Calculated properties

PBEsol gives ZnAlPS [No. 160] an enthalpy of formation of -0.70 eV per atom.